1. TiSi (space group Pnma), randomly placed Ti vacancies, 3.1 per 100 lattice sites, or 6% of the Ti sites: PBEsol ρ_calc 4.20 g/cm³, relative volume difference from the pristine crystal with the same number of sites (uncertain by 0.5 percentage points or more) -0.6 %
2. t-phase ZrO2 (P42/nmc) with 6.25% Mg (cation-site basis) and 3.12% compensating O vacancies (O-site basis), clamped to the polar phase's (001) plane at +2% biaxial strain, in its own lowest orientation, one quasi-random Zr30Mg2O62 cell: r2SCAN+rVV10 (remark: the tetragonal cell is distorted, and is tetragonal only on average) mass density ρ 5.644 g/cm³
3. solid Sn(C17H31N2)Cl (C17H31N2 has SMILES CCCCC(=NC1CCCCC1)[N-]C1CCCCC1), molecular crystal, space group Cmc21, 2 formula units per primitive cell: rev-vdW-DF2 ρ_calc 1.503 g/cm³, shortest lattice parameter 8.750 Å, length of the second-longest crystallographic axis 12.282 Å, largest lattice constant 17.177 Å
4. Ca-doped polar orthorhombic Hf0.5Zr0.5O2 (Pca2₁) with Ca on 6.25% of cation sites and charge-compensating vacancies on 3.12% of O sites, (001) film at 0% biaxial strain, one quasi-random Hf15Zr15Ca2O62 cell: r2SCAN+rVV10 mass density ρ 7.848 g/cm³, effective polar phonon wavenumber 301 1/cm
5. polar o-phase ZrO2 (Pca2_1) doped with Y on 6.25% of cation sites, with 1.56% of the O sites vacant for charge compensation and a further 1.56% vacant uncompensated, stress-free, one quasi-random Zr30Y2O62 cell: r2SCAN+rVV10 mass density ρ 5.933 g/cm³, effective polar phonon wavenumber 296 1/cm
6. non-crystalline SiO2, over 5 cells of 108 atoms: r2SCAN+rVV10 (remark: a learned potential made the glass) density 2.27 g/cm³
7. (Zn, Si)-codoped w-AlN with Zn on 16.7% and Si on 16.7% of cation sites, (0001) film at -1% biaxial strain, one quasi-random Al32Zn8Si8N48 cell: r2SCAN+rVV10 mass density ρ 3.859 g/cm³, effective polar phonon frequency perpendicular to the c axis 656 1/cm, effective polar phonon frequency for E ∥ c 616 1/cm
8. (Ca, Sn)-codoped w-AlN with Ca on 12.5% and Sn on 12.5% of cation sites, stress-free, one quasi-random Al36Ca6Sn6N48 cell: r2SCAN+rVV10 mass density ρ 3.847 g/cm³, effective polar phonon frequency perpendicular to the c axis 583 1/cm, effective polar phonon frequency for E ∥ c 533 1/cm
9. In-substituted wurtzite AlN (25% of all cation sites) with substitution limited to every second c-plane cation layer, stress-free, Al36In12N48 cell: r2SCAN+rVV10 mass density ρ 4.526 g/cm³, effective polar phonon frequency perpendicular to the c axis 598 1/cm, effective polar phonon frequency for E ∥ c 587 1/cm
10. (Ca, Si)-codoped w-GaN with Ca on 16.7% and Si on 16.7% of cation sites, (0001) film at -2% biaxial strain, one quasi-random Ga32Ca8Si8N48 cell: r2SCAN+rVV10 mass density ρ 5.201 g/cm³, effective polar phonon frequency perpendicular to the c axis 542 1/cm, effective polar phonon frequency for E ∥ c 492 1/cm
11. wurtzite AlN with Ca on 16.7% of the cation sites and Si on 16.7% of the cation sites, (0001) film at -2% biaxial strain, one quasi-random Al32Ca8Si8N48 cell: r2SCAN+rVV10 mass density ρ 3.326 g/cm³, effective polar phonon frequency perpendicular to the c axis 622 1/cm, effective polar phonon frequency for E ∥ c 532 1/cm
12. Pca2₁ HfO2 with 6.25% Ti on the cation sites, stress-free, one quasi-random Hf30Ti2O64 cell: r2SCAN+rVV10 mass density ρ 10.236 g/cm³, effective polar phonon wavenumber 302 1/cm